Computed values

Formula; Symmetry; System; Method; Remark; Result; expt.
Cs₂MnSe₂; Ibam; -; r²SCAN+rVV10 and HSE06; -; "strongest infrared line 199 cm-1; strongest infrared line's intensity 216 km/mol; total infrared intensity 521 km/mol; highest polar longitudinal frequency 234 cm-1"; -
AlGeSe; R3̄m; -; r²SCAN+rVV10; -; "highest phonon frequency 417 cm-1; mean phonon frequency 209 cm-1; Debye temperature of the mean phonon frequency 402 K; widest phonon gap 58 cm-1; zero point energy 39.0 meV/atom; isochoric specific heat at 298 K 0.378 J/(g K)"; -
BO₄ScSr; Pnma; at 300 K; DFT (r2SCAN); -; "lattice thermal conductivity 5.4 W/(m K); isotopically pure lattice thermal conductivity 5.5 W/(m K); lattice thermal conductivity in 100 nm grains 4.1 W/(m K); lattice thermal diffusivity 2.3 mm²/s; isochoric heat capacity 2.31 MJ/(m³ K); heat capacity weighted anharmonic linewidth percent of frequency 2.0"; -
Ca₃F₂O₁₂Ta₄; R3̄m; free holes; HSE06+SOC; -; "Seebeck coefficient at 300 K (doping 1e+18 per cm³) 732 μV/K; Seebeck coefficient at 300 K (doping 1e+19 per cm³) 534 μV/K; Seebeck coefficient at 300 K (doping 1e+20 per cm³) 336 μV/K; Seebeck coefficient at 300 K (doping 1e+21 per cm³) 142 μV/K"; -
Br₉CsRb₂Sb₂; P3̄m1; -; r²SCAN+rVV10; "has imaginary modes; without LO-TO splitting"; top optical phonon 214 cm⁻¹; -
As₂HfO₈Sr; C2/m; free holes; HSE06+SOC; -; "Seebeck coefficient at 600 K (doping 1e+18 per cm³) 799 μV/K; Seebeck coefficient at 600 K (doping 1e+19 per cm³) 601 μV/K; Seebeck coefficient at 600 K (doping 1e+20 per cm³) 402 μV/K; Seebeck coefficient at 600 K (doping 1e+21 per cm³) 202 μV/K"; -
scheelite yttrium orthoniobate; -; -; DFT (r2SCAN); without LO-TO splitting; top optical phonon 801 cm⁻¹; YNbO4 (M fergusonite (monoclinic), C2/c): highest zone-centre phonon 815 cm⁻¹ (powder, Raman-active modes only, Raman spectroscopy)
CaHfGe2O7; C2; holes; r²SCAN+SOC; -; "Seebeck coefficient at 900 K (doping 1e+18 per cm³) 821 μV/K; Seebeck coefficient at 900 K (doping 1e+19 per cm³) 623 μV/K; Seebeck coefficient at 900 K (doping 1e+20 per cm³) 425 μV/K; Seebeck coefficient at 900 K (doping 1e+21 per cm³) 229 μV/K"; -